Formula	Symmetry	System	Theory	Remark	Result
BN	#216	migration of the potassium interstitial, path: the lowest for long-range travel, charge +1	DFT (r2SCAN)	a rival form or path lies close; not checked against measurements	energy barrier to migration with the cell volume changed hydrostatically by -1.5% 1.547 eV; energy barrier to migration with the cell volume changed hydrostatically by +1.5% 1.385 eV; lowest migration barrier over all orientations under -2% biaxial strain in the (001) plane 1.496 eV; lowest migration barrier over all orientations under +2% biaxial strain in the (001) plane 1.232 eV; diffusion barrier for the most favourable orientation under uniaxial [110] loading, strain -1% 1.557 eV; diffusion barrier for the most favourable orientation under uniaxial [110] loading, strain +1% 1.461 eV
GaP	-	migration of the antimony interstitial, path: the lowest for long-range travel, charge -1	DFT (r2SCAN)	a rival form or path lies close; not checked against measurements	energy barrier to migration with the cell volume changed hydrostatically by -1.5% 1.771 eV; energy barrier to migration with the cell volume changed hydrostatically by +1.5% 1.812 eV; lowest migration barrier over all orientations under -2% biaxial strain in the (001) plane 1.780 eV; lowest migration barrier over all orientations under +2% biaxial strain in the (001) plane 1.834 eV; diffusion barrier for the most favourable orientation under uniaxial [110] loading, strain -1% 1.709 eV; diffusion barrier for the most favourable orientation under uniaxial [110] loading, strain +1% 1.806 eV
theta-Al₂O₃	-	migration of the calcium interstitial, path: the lowest for long-range travel along one line, charge +2	DFT (r2SCAN)	a rival form or path lies close; not checked against measurements	energy barrier to migration with the cell volume changed hydrostatically by -1.5% 1.009 eV; energy barrier to migration with the cell volume changed hydrostatically by +1.5% 0.878 eV; migration energy at +2% biaxial strain in the (001) plane 0.582 eV; Em under [100] uniaxial stress at -1% strain 1.081 eV; Em under [100] uniaxial stress at +1% strain 0.807 eV
A-La₂O₃	-	migration of the boron interstitial, path: the lowest for long-range travel within one plane, charge -1	DFT (r2SCAN)	a change of spin could lower the barrier; a rival form or path lies close; the supercell may bias an open shell's anisotropy; not checked against measurements	energy barrier to migration with the cell volume changed hydrostatically by -1.5% 1.419 eV; energy barrier to migration with the cell volume changed hydrostatically by +1.5% 1.707 eV; migration energy at -2% biaxial strain in the (001) plane 1.573 eV; migration energy at +2% biaxial strain in the (001) plane 1.561 eV; diffusion barrier for the most favourable orientation under uniaxial [100] loading, strain -1% 1.542 eV; diffusion barrier for the most favourable orientation under uniaxial [100] loading, strain +1% 1.529 eV
c-BAs	-	V_B-mediated La_B diffusion, path: the lowest for long-range travel, charge -3	DFT (r2SCAN)	not checked against measurements	energy barrier to migration with the cell volume changed hydrostatically by -1.5% 3.153 eV; energy barrier to migration with the cell volume changed hydrostatically by +1.5% 3.187 eV; lowest migration barrier over all orientations under -2% biaxial strain in the (001) plane 3.012 eV; lowest migration barrier over all orientations under +2% biaxial strain in the (001) plane 3.160 eV; diffusion barrier for the most favourable orientation under uniaxial [110] loading, strain -1% 3.201 eV; diffusion barrier for the most favourable orientation under uniaxial [110] loading, strain +1% 3.222 eV
AlAs	-	migration of the germanium interstitial, path: the lowest for long-range travel, charge +2	DFT (r2SCAN)	not checked against measurements	energy barrier to migration with the cell volume changed hydrostatically by -1.5% 1.652 eV; energy barrier to migration with the cell volume changed hydrostatically by +1.5% 1.547 eV; lowest migration barrier over all orientations under -2% biaxial strain in the (001) plane 1.650 eV; lowest migration barrier over all orientations under +2% biaxial strain in the (001) plane 1.504 eV; diffusion barrier for the most favourable orientation under uniaxial [110] loading, strain -1% 1.581 eV; diffusion barrier for the most favourable orientation under uniaxial [110] loading, strain +1% 1.544 eV
tetragonal GeO₂	-	migration of the molybdenum interstitial, path: the lowest for long-range travel along one line, charge +2	DFT (r2SCAN)	a rival form or path lies close; the supercell may bias an open shell's anisotropy; not checked against measurements	energy barrier to migration with the cell volume changed hydrostatically by -1.5% 1.771 eV; energy barrier to migration with the cell volume changed hydrostatically by +1.5% 1.965 eV; migration energy at -2% biaxial strain in the (001) plane 1.964 eV; migration energy at +2% biaxial strain in the (001) plane 1.627 eV; diffusion barrier for the most favourable orientation under uniaxial [100] loading, strain -1% 1.872 eV; diffusion barrier for the most favourable orientation under uniaxial [100] loading, strain +1% 1.831 eV